Calculated properties

[ωB97M-V//r²SCAN+rVV10] MoF6 adsorbed on fluorinated bixbyite Y2O3(111), with 3.1 bridging F per nm², coverage 0.52 per nm², intact (remark: not checked against measurements; partly dissociated, with a bond stretched by over 18%; a bond of the surface opens): adsorption energy (negative if bound) = -3.04 eV
[r²SCAN+rVV10//rev-vdW-DF2] MoOCl4(ads) on B-precovered Mo(321) with an B areal density of 16.2 × 10^14 cm⁻², A = 1.11 nm² (remark: the same calculation in rev-vdW-DF2 missed its lab check on clean surfaces; it may split as it lands; the search may have missed a lower arrangement of the layer): adsorption energy (negative if bound) = -4.00 eV, change in adsorption energy from the clean surface (positive if weaker) = 3.59 eV
[rev-vdW-DF2] SiH4(ads) on F-precovered Ru(0001) with an F areal density of 11.8 × 10^14 cm⁻², A = 1.02 nm² (remark: this method missed its lab check on clean surfaces): adsorption energy (negative if bound) = -1.10 eV
[RPBE//rev-vdW-DF2] AlF3/Pt(111) adsorption system (remark: the same calculation in rev-vdW-DF2 missed its lab check): adsorption energy (negative if bound) = -0.34 eV, formation energy (against Al(s), HF(g) and H2(g)) = -3.85 eV
[optB88-vdW//rev-vdW-DF2] Si2H6/Ir(211) precovered with hfac at a density of 1.6 nm⁻², 1.82 nm² cell, hfac: hexafluoroacetylacetonate (remark: the same calculation in rev-vdW-DF2 missed its lab check on clean surfaces; it may split as it lands): adsorption energy (negative if bound) = -0.60 eV
[r²SCAN+rVV10//rev-vdW-DF2] atomic Cl adsorbed on Si-terminated NiSi2(111) precovered with 8.7 Cl per nm², 1.15 nm² cell (remark: the same calculation in rev-vdW-DF2 missed its lab check on clean surfaces; the surface itself rearranges; the layer rearranges into a higher form than its reference, and a lower one may exist): adsorption energy (negative if bound) = -2.25 eV, change in adsorption energy from the clean surface (positive if weaker) = 1.42 eV
[r²SCAN+rVV10] W(CO)6/wz-ZnO(10-10) (clean), coverage 0.75 × 10¹⁴ cm⁻², molecular state (remark: not checked against measurements): adsorption energy (negative if bound) = -1.55 eV
[rev-vdW-DF2//r²SCAN+rVV10] ZrCp(NMe2)3 adsorbed on bare β-Ga2O3(010), coverage 0.73 × 10¹⁴ cm⁻², molecular state (remark: not checked against measurements; the surface is metastable, as it has a lower form; a bond of the surface opens): adsorption energy (negative if bound) = -4.09 eV
[RPBE//rev-vdW-DF2] WF6 adsorbed on (112)-oriented, Si-terminated tetragonal WSi2 after prior adsorption of 14.5 F atoms/nm², A = 1.24 nm² (remark: the same calculation in rev-vdW-DF2 missed its lab check on clean surfaces; the surface itself rearranges; the layer rearranges into a lower form than its reference; may include a further rebuilding of the surface): adsorption energy (negative if bound) = 0.16 eV
[r²SCAN+rVV10] SiH3(NMe2) adsorbed on Ge(100)-(2×1), with one SH and one H on each dimer, and every SH on the same side of the row, coverage 0.78 × 10¹⁴ cm⁻², molecular state (remark: not checked against measurements; at best metastable, as a reacted form is lower in r2SCAN+rVV10): adsorption energy (negative if bound) = -0.43 eV
[rev-vdW-DF2//r²SCAN+rVV10] B2H6 on unpassivated GaAs(110), coverage 0.74 × 10¹⁴ cm⁻², molecular state (remark: the same calculation in r2SCAN+rVV10 missed its lab check): adsorption energy (negative if bound) = -0.29 eV
[ωB97M-V//r²SCAN+rVV10] CF adsorbed on α-cristobalite SiO2(101) with a mixed termination of 2.4 trimethylsiloxy and 2.4 OH nm⁻², coverage 0.61 × 10¹⁴ cm⁻², molecular state (remark: not checked against measurements; distant slab atoms move, so it may depend on the cell's size; one of several forms of this termination; at best metastable, as a reacted form is lower in r2SCAN+rVV10): adsorption energy (negative if bound) = -0.29 eV
[HSE06-D3//r²SCAN+rVV10] EtSH adsorbed on fluorinated α-Al2O3(1-102), with 8.2 terminal F and 8.2 bridging F per nm², coverage 0.82 per nm², intact (remark: not checked against measurements; the surface is metastable, as it has a lower form; a bond of the surface opens): adsorption energy (negative if bound) = -0.74 eV
[rev-vdW-DF2] C6H6/Rh(100) adsorption system (remark: this method missed its lab check): adsorption energy (negative if bound) = -2.91 eV, formation energy (against CH4(g) and H2(g)) = 3.45 eV
[rev-vdW-DF2] surface-bound AlH2Cl on aluminum-terminated NiAl(100) (remark: this method missed its lab check): adsorption energy (negative if bound) = -2.66 eV, formation energy (against Al(s), HCl(g) and H2(g)) = -2.84 eV
[r²SCAN+rVV10//rev-vdW-DF2] SiHCl3 adsorbed on Si-terminated C54-TiSi2(111) precovered with 4.4 CH3CH(CH3)O per nm², 1.36 nm² cell (remark: the same calculation in rev-vdW-DF2 missed its lab check on clean surfaces; the surface itself rearranges; the layer rearranges into a lower form than its reference; the search may have missed a lower arrangement of the layer): adsorption energy (negative if bound) = -0.30 eV